Computed values

We ran r2SCAN on Zn-doped Σ7 (321)[-111] symmetric tilt grain boundary in bcc Mo (substituting for Mo 2.9 Å from the boundary plane, one solute atom per 0.93 nm²) (remark: this method missed its lab check) and found that its segregation energy from a substitutional site in bulk Mo (negative if bound) is -0.13 eV.